Calculated properties

When technetium incorporated on the indium sublattice (Tc_{In}) in cubic indium oxide (ground-state configuration in each charge state) is calculated with DD-r²SCAN (remark: the supercell may bias an open shell's anisotropy; not checked against measurements), the algebraically smallest eigenvalue of Pij, the elastic dipole tensor, in the +3 charge state with EF at the valence-band edge (positive if the crystal expands) is -0.3 eV, the middle principal elastic dipole moment at charge +3, Fermi level at VBM (sign convention: positive expands the crystal) is 0.9 eV and the highest principal component of the elastic dipole tensor, P_max (charge state +3, Fermi level at the valence band maximum, positive for expansion of the host) is 2.3 eV.

We ran r²SCAN ΔSCF on r²SCAN+rVV10 geometries on a Br atom (bonded to 2 Ru and Al of the surface; one of 2 alike) of reacted SiBr4 (split into BrSi (on Ru), 2 × Br (on Al and Ru) and Br (on Ru)) on bare RuAl (110) substrate (adsorbate coverage of 1.00 per nm²) (remark: not checked against measurements; other products may be lower) and found that its Br 3d5/2 core-level shift (CLS) from Br bound to Si in gas-phase SiBr4 after conversion to the vacuum scale by adding the adsorbate-free surface's work function is -2.77 eV, its ΔBE_initial(Br 3d5/2) vs. Br bonded to Si in SiBr4(g), with Φ of the adsorbate-free surface added is 0.17 eV and its Br 3d5/2 core-level shift minus its initial-state part, both relative to Br bonded to Si in gas-phase SiBr4 and with the adsorbate-free surface work function added is -2.94 eV.

When FE KNbO3 (tetragonal, P4mm, (001) orientation) between the Ir-terminated faces of two IrAl(001) electrodes shorted together (17-cation-layer film, NbO2 termination, CsCl-structured IrAl strained to the film lattice, abrupt monodomain model) is calculated with PBEsol on r²SCAN+rVV10 geometries (remark: not checked against measurements; the electrode is strained by up to 6.1%; sensitive to the k-mesh; carriers spilled into the film in r2SCAN+rVV10, so barriers and fields reflect a pinned band edge, not the interface), the out-of-plane electric field in the film (negative when opposite to the polarization) is -1.9 MV/cm.

We ran rev-vdW-DF2 on the MoO adsorbate on the Si termination of hexagonal MoSi2(10-11) and found that its shortest Mo-Mo bond length at the adsorbate/surface interface is 2.36 Å, its smallest bond length between Mo of the adsorbate and Si of the surface is 2.42 Å, its smallest bond length between O of the adsorbate and Si of the surface is 1.70 Å, its smallest bond length between O of the adsorbate and Mo of the surface is 2.21 Å and its intramolecular Mo–O bond length of the adsorbed species is 2.06 Å.

When a free pair of neutral phosphorus and manganese atoms (lowest-lying state found, central collision (b = 0), energy in the centre-of-mass frame) is calculated with scalar-relativistic Hartree-Fock (remark: not checked against measurements), the apsis of the collision at 3 eV is 1.816 Å, the apsis of the collision at 10 eV is 1.525 Å, the apsis of the collision at 30 eV is 1.200 Å, the apsis of the collision at 100 eV is 0.912 Å, the apsis of the collision at 300 eV is 0.689 Å and the apsis of the collision at 1000 eV is 0.4585 Å.

When one H2 molecule in glassy ZrO2 (one amorphous cell, at the diffusion path's bottleneck, nearest atom 1.32 Å from its center in the gas-free matrix, minimum penetrant–matrix distance H–O 1.65 Å) is calculated with transition-state theory on r²SCAN+rVV10 (remark: not checked against measurements; a learned potential made the glass; bonds of the glass change; for the intact gas, which may also react with the glass; the gas reacts beyond the saddle; a lower path may be missing; uncertain by an order of magnitude or more; a real film may be far more permeable), the log₁₀ gas permeability in mol·m/(m²·s·Pa), that cell, dilute limit, 25 °C is -53.9, the log₁₀ gas permeability in mol·m/(m²·s·Pa), that cell, dilute limit, 200 °C is -39.0 and the log₁₀ gas permeability in mol·m/(m²·s·Pa), that cell, dilute limit, 400 °C is -31.4.

When the aqueous cleavage of the Si-As bond of SiH2(OH)-AsH2 (a cluster model of arsenic-doped silicon) by HF2⁻ (3 extra explicit H2O, [etchant] = 1 M, associative pathway) is calculated with ωB97M-V/C-PCM//B3LYP-D4 (remark: this method missed its lab check), the complexation free energy at 25 °C (reactant complex minus separated reactants) is 21.0 kJ/mol, the Gibbs free energy change at 25 °C from the separated reactants to transition state 1 (Si-F bond-forming step) is 48.0 kJ/mol, the free energy ΔG of the reaction intermediate referenced to infinitely separated reactants (adduct, 25 °C) is 27.8 kJ/mol, the G_rel of transition state 2 (H transfer and Si–As bond rupture, 25 °C, zero at the isolated reactants) is 25.0 kJ/mol and the G(product complex) − G(separated reactants) at 25 °C is -77.0 kJ/mol.

We ran r²SCAN with HSE06 band edges + a polaron self-interaction correction on Ga on Si's site in α-Si3N4 [P31c] (on the 6c site with 4 N neighbours at a mean 1.73 Å) (remark: this method missed its lab check on levels) and found that its zero-phonon line for electron capture in charge state 0 is 4.99 eV, its Franck-Condon shift dFC for capture of an electron by a center of charge 0 is 0.74 eV, its mean energy of the phonons coupled to electron capture by a center of charge 0 is 89 meV, its lower bound to the Huang-Rhys S factor for electron capture at a centre in charge state 0 is 8.3, its classical activation energy for non-radiative electron capture by a centre of charge 0 is 6.09 eV and its emission FWHM at room temperature for electron capture in charge state 0 is 0.62 eV.